First-principles data

Crystal & Symmetry & Method & Result \\
\hline
rhombohedral Co1 Mn3 O8 & R$\bar{3}$m, rhombohedral & r²SCAN+U & atomic volume 10.8 A^3/atom \\
tetragonal Mo1 Pd1 Rh1 & I4mm, tetragonal & r2SCAN & compression modulus 235 GPa \\